Computed values

According to r²SCAN, CuNi$_4$Zr in F-43m, cubic has a volume of 12 Å3/atom.
According to r²SCAN, F$_6$Fr$_2$NaRh in Fm-3m, cubic has a Rh 4d PDOS per atom integrated over occupied states of 7.1, a rhodium 4d band centre (filled states only, valence band top at zero) of -1.71 eV, a F 2p PDOS per atom integrated over occupied states of 5.7 and a fluorine 2p band centre (filled states only, valence band top at zero) of -3.76 eV.
According to r²SCAN, GdP in Fm-3m has a real part of the relative permittivity at 633 nm of 7.6 and an imaginary part of the dielectric constant at a wavelength of 633 nm of 10.
According to r2SCAN+rVV10, the 151Eu Mössbauer spectrum of As$_3$Eu$_3$OTa in Pnma, orthorhombic has an average Mössbauer isomer shift (IS) referenced to EuF$_3$ of -10.0 mm/s.
At the r²SCAN level, Al$_4$Pd$_2$Sc in Pnma, orthorhombic shows a volume of 17 Å3/atom.
At the r²SCAN level, HO$_7$RbS$_2$ in P2$_1$/c, monoclinic shows a main component V$_{zz}$ of the EFG tensor at Rb of -2.24 ×10²¹ V/m², a Rb quadrupolar asymmetry parameter η$_Q$ of 0.28, a magnitude of the Rb quadrupole coupling constant of 7.23 MHz, a highest-frequency Rb NQR line of 3.66 MHz, a main component V$_{zz}$ of the EFG tensor at H of 2.23 ×10²¹ V/m² and a H quadrupolar asymmetry parameter η$_Q$ of 0.18.
At the r²SCAN level, Hf2ZrNiPd3As4 in Pm shows a stiffness coefficient c$_{44}$ of 58.1 GPa, a stiffness coefficient c$_{55}$ of 52.2 GPa, a stiffness coefficient c$_{66}$ of 75.2 GPa, a stiffness coefficient c$_{15}$ of 1.1 GPa, a stiffness coefficient c$_{25}$ of -3.1 GPa and a stiffness coefficient c$_{35}$ of -6.8 GPa.
According to r²SCAN, huntite-type gadolinium aluminum borate has a Gd 5d PDOS per atom integrated over occupied states of 1.1, a gadolinium 5d band centre (filled states only, valence band top at zero) of -3.13 eV, a Gd 4f PDOS per atom integrated over occupied states of 7.1, a gadolinium 4f band centre (filled states only, valence band top at zero) of -2.61 eV, an Al 3p PDOS per atom integrated over occupied states of 0.7 and an aluminum 3p band centre (filled states only, valence band top at zero) of -4.51 eV.
At the r²SCAN level, BaGe$_2$Pd in R-3m, rhombohedral shows an unscreened free-electron (Drude) plasma energy of 3.89 eV, a minimum unscreened plasma energy over polarizations of 2.77 eV, a position of the lowest plasmon resonance of 11.86 eV, a solar-weighted absorptance of an optically thick sample of 52 %, a daylight transmittance of a 10 nm film of 38 % and an energy width ΔE of the hyperbolic window of 0.00 eV.
According to r²SCAN, Rh3PdB2 in Pm has an optical absorption per unit volume of a small spherical particle in water between 400 and 700 nm of 19 μm²/μm³ and an optical absorption per unit volume of a small spherical particle in water between 700 and 1350 nm of 4.8 μm²/μm³.
According to r²SCAN, AlBa$_2$Mg$_6$ in C2/m, monoclinic has a Ba 5d PDOS at E$_F$ (states/eV/Ba atom) of 0.96 and an Al 3p PDOS at E$_F$ (states/eV/Al atom) of 0.65.
At the r²SCAN level, Cu$_2$MnSe$_4$Si in Pmn2$_1$, orthorhombic shows a Cu 3d PDOS per atom integrated over occupied states of 9.8, a copper 3d band centre (filled states only, valence band top at zero) of -1.76 eV, a Mn 3d PDOS per atom integrated over occupied states of 5.3, a manganese 3d band centre (filled states only, valence band top at zero) of -3.42 eV, a Si 3p PDOS per atom integrated over occupied states of 2.3 and a Se 4p PDOS per atom integrated over occupied states of 4.8.
At the r²SCAN level, In$_5$LaRh$_2$ in Immm, orthorhombic shows an optical absorption per unit volume of a small spherical particle in water between 400 and 700 nm of 17 μm²/μm³ and an optical absorption per unit volume of a small spherical particle in water between 700 and 1350 nm of 5.5 μm²/μm³.
According to r2SCAN+rVV10, GaI$_6$K$_5$ in C2/m, monoclinic has an iodine 5p band centre (filled states only, valence band top at zero) of -1.31 eV.
According to r²SCAN, WFeP8 in P-31c has a stiffness coefficient c$_{11}$ of 328 GPa, a stiffness coefficient c$_{12}$ of 68.8 GPa, a stiffness coefficient c$_{13}$ of 70.5 GPa, a stiffness coefficient c$_{33}$ of 368 GPa, a stiffness coefficient c$_{44}$ of 135 GPa and a stiffness coefficient c$_{15}$ of 11.6 GPa.
According to r²SCAN, Sc3NiSn2 in Pnma has a Sc 3d PDOS at E$_F$ (states/eV/Sc atom) of 0.57, a Ni 3d PDOS at E$_F$ (states/eV/Ni atom) of 0.27, a Sn 5s PDOS at E$_F$ (states/eV/Sn atom) of 0.005 and a Sn 5p PDOS at E$_F$ (states/eV/Sn atom) of 0.094.